DFT results

At the r2SCAN level, orthorhombic Ag3Au2Zn3 (space group Pmmm) shows a formation energy of -0.12 eV/atom. According to r2SCAN, ThNiAl4Si2 (space group P4/mmm) has a states at the Fermi level per eV per atom of its element (Th 6d) of 0.84, a states at the Fermi level per eV per atom of its element (Th 5f) of 0.44, a states at the Fermi level per eV per atom of its element (Ni 3d) of 0.25, a states at the Fermi level per eV per atom of its element (Al 3p) of 0.18 and a states at the Fermi level per eV per atom of its element (Si 3p) of 0.29. According to r2SCAN, tetragonal HfIrPtZn (space group I-4m2) has an absorption of a small sphere in water (400 to 700 nm) of 13 μm²/μm³ and an absorption of a small sphere in water (700 to 1350 nm) of 3.2 μm²/μm³. At the r2SCAN+rVV10 level, HgGeS (space group Pmmn) shows a field gradient Vzz (Ge) of 8.05 ×10²¹ V/m², a field gradient's asymmetry (Ge) of 0.95, a quadrupole coupling size (Ge) of 38.1 MHz, a highest NQR line (Ge) of 5.87 MHz, a field gradient Vzz (S) of -1.42 ×10²¹ V/m² and a field gradient's asymmetry (S) of 0.79. According to r2SCAN+rVV10 shifted to the HSE06 gap, triclinic Sn2H3CPO3Cl2 (space group P-1) has an onset of direct absorption at 1 per μm of 4.46 eV, a computed onset above band gap of 0.18 eV, an onset of direct absorption at 10 per μm of 4.46 eV, a direct absorption at 589 nm of 0.00 per μm and an efficiency of an ideal solar cell 0.5 μm thick by direct absorption of 0.0 %. At the r2SCAN level, tetragonal LiAcNH (space group P4/nmm) shows an electron effective mass of 0.39 m_e. According to r2SCAN+rVV10, CsKTe5 (space group Cm) has a field gradient Vzz (Cs) of -4.45 ×10²¹ V/m², a field gradient's asymmetry (Cs) of 0.24, a quadrupole coupling size (Cs) of 0.369 MHz, a highest NQR line (Cs) of 0.079 MHz, a field gradient Vzz (K) of -0.72 ×10²¹ V/m² and a field gradient's asymmetry (K) of 0.21. According to r2SCAN, FeRh3Al4 (space group P4/mmm) has a plasma frequency of 3.87 eV, a rms Fermi velocity of 7.25 ×10⁵ m/s, a resistivity times mean free path of 25.7 ×10⁻¹⁶ Ω m², a lowest plasma frequency of 3.82 eV, a highest plasma frequency of 3.89 eV and a resistivity times mean free path along best axis of 24.0 ×10⁻¹⁶ Ω m². According to HSE06, monoclinic Na3La2PuSe6 (space group C2/m) has a computed least direct gap of 2.72 eV. According to r2SCAN, orthorhombic KBeAs (space group Pnma) has a hole mass (along b) of 0.15 m_e, a hole mass (along a) of 18 m_e and a hole mass (along c) of 34 m_e. According to r2SCAN, cubic UOs4P12 (space group Im-3) has a field gradient Vzz (P) of -6.53 ×10²¹ V/m² and a field gradient's asymmetry (P) of 0.45. According to r2SCAN+rVV10, triclinic C13H19NO2 (space group P-1) has a nearest neighbours (H–N) of 1.03 Å, a nearest neighbours (C–H) of 1.09 Å, a nearest neighbours (C–O) of 1.22 Å and a nearest neighbours (C–C) of 1.35 Å. At the r2SCAN level, trigonal HfZrCS (space group P-3m1) shows an interband ε2 (0.5 eV) of 46, an interband ε2 (0.75 eV) of 40, an interband ε2 (1 eV) of 36, an interband ε2 (1.25 eV) of 30, an interband ε2 (1.5 eV) of 24 and an interband ε2 (2 eV) of 10. At the r2SCAN+U level, trigonal K3Cu2VCl9 (space group P-3m1) shows a site moments (Cu) of 0.33 μB and a site moments (V) of 1.79 μB. At the r2SCAN level, orthorhombic Ni5Pt6Ga (space group Immm) shows a plasma frequency of 5.15 eV, a rms Fermi velocity of 3.96 ×10⁵ m/s, a resistivity times mean free path of 10.1 ×10⁻¹⁶ Ω m², a lowest plasma frequency of 5.01 eV, a highest plasma frequency of 5.22 eV and a resistivity times mean free path along best axis of 9.37 ×10⁻¹⁶ Ω m². At the r2SCAN+U level, rhombohedral CrVO3 (space group R-3) shows a magnetic moment of 0.00 μB/atom. According to r2SCAN, trigonal CaY2S3 (space group P-3m1) has a shear modulus of 48.7 GPa, a Young's modulus of 122 GPa, a Poisson ratio of 0.26, a density of 4.01 g/cm³, a hydrostatic bulk modulus of 83.3 GPa and a universal anisotropy index of 1.2. At the r2SCAN level, rhombohedral CuMgF6 (space group R-3) shows a magnetic moment of 0.00 μB/atom. At the r2SCAN+rVV10 level, monoclinic CuScCl4 (space group C2/c) shows a nearest neighbours (Cu–Cl) of 2.14 Å and a nearest neighbours (Sc–Cl) of 2.44 Å. According to r2SCAN shifted to the HSE06 gap, orthorhombic Sr(HF2)2 (space group Fddd) has an onset of direct absorption at 1 per μm of 10.05 eV, a computed onset above band gap of 0.26 eV, an onset of direct absorption at 10 per μm of 10.62 eV, a direct absorption at 589 nm of 0.00 per μm and an efficiency of an ideal solar cell 0.5 μm thick by direct absorption of 0.0 %. At the r2SCAN level, monoclinic LaCu11Al (space group C2/m) shows a volume of 13.6 Å³/atom. At the r2SCAN level, Hf2MnAl (space group P4/mmm) shows a field gradient Vzz (Hf) of 3.54 ×10²¹ V/m², a field gradient's asymmetry (Hf) of 0.00, a quadrupole coupling size (Hf) of 289 MHz, a highest NQR line (Hf) of 61.9 MHz, a field gradient Vzz (Mn) of 1.89 ×10²¹ V/m² and a field gradient's asymmetry (Mn) of 0.00. According to HSE06, rhombohedral KLiMn2F6 (space group R3) has a sizes of the largest moments within atomic spheres (Mn) of 4.25 μB. At the r2SCAN shifted to the HSE06 gap level, rhombohedral MgHgS2 (space group R3m) shows a computed onset above band gap of 0.03 eV, an onset of direct absorption at 10 per μm of 2.79 eV, a direct absorption at 589 nm of 4.8 per μm and an efficiency of an ideal solar cell 0.5 μm thick by direct absorption of 27.7 %.